Calculated properties

* CdMg2AsP in Pmm2, #25, uniaxially strained by -3.6% along [010]: DFT (PBEsol) (remark: doubtful: the average over energy may be far from the value at the Fermi level itself, and can even change the other way) density of states within about 0.4 eV of the Fermi level 0.151 states/eV per atom
* TlIn in R-3m: DFT (PBE) density of states within about 0.4 eV of the Fermi level 0.538 states/eV per atom
* TeMo3O12 in Pm, #6: DFT (PBE) (remark: doubtful) density of states within about 0.4 eV of the Fermi level 0.097 states/eV per atom
* NbNiO4 in P2/c, #13, with the lattice vectors of FeNbO4: DFT (r2SCAN) density of states within about 0.4 eV of the Fermi level 0.350 states/eV per atom, spin polarisation near the Fermi level 68.27 %, largest spin moment on one atom 1.030 μB